| Compound | Space group | System | Theory | Theoretical band gap E_g [eV] |
|---|---|---|---|---|
| α-MgH2 | P42/mnm | at 3 GPa | HSEsol | 4.7 |
| rhombohedral ZrHfN2 | R-3m | on the lattice of YHfN2 | DFT-PBEsol | 0.0 |
| PtIrCu2 | Fm-3m | - | TM | 0.0 |
| orthorhombic Cs2SnBrCl3I2 | Fmm2 | +2% biaxial strain in the (100) plane | BEEF-vdW | 1.2 |
| orthorhombic Al4CO4 | Cmc21 | - | GW (G0W0@r²SCAN) | 6.1 |
| rhombohedral BAl4AsSb4 | R3m | - | DFT-r2SCAN | 0.0 |
| Na2TeBr3Cl3 | Cm | - | DFT-HSE06 | 3.0 |
| monoclinic CdCN2 | C2/m | - | DFT (LDA) | 2.2 |
| monoclinic HfPbGe2O8 | C2/m | on the lattice of HfSnGe2O8 | DFT-PBEsol | 1.4 |
| Mg2ZnCd2S5 | Imm2 | - | DFT (LDA) | 1.7 |
| H4MgCdO4 | P1 | - | DFT-HSE06 | 4.4 |
| orthorhombic SmNi2P2 | Fmmm | +3% biaxial strain in the (001) plane | HSE03 | 0.0 |